DFT results

Sc3Hf2ZrFeTe2 (Amm2) was studied in PBE, where its average distance d_avg from Hf to the 2 nearest atoms equals 2.571 angstrom.